Simulation summary

compound  method  distance to the nearest Ta atom (at the step's foot) [Å]  Bader charge (at the step's foot) [e]  magnitude of its Hirshfeld spin moment (at the step's foot) [μB]
Bi/Ta(110), single adatom at a close-packed step  GGA-PBEsol  2.94  -0.51  0.00